r2SCAN meta-GGA predicts that monoclinic IrScY$_2$ (P2$_1$/c) has a q$_{Bader}$(Ir) of -3.26 e.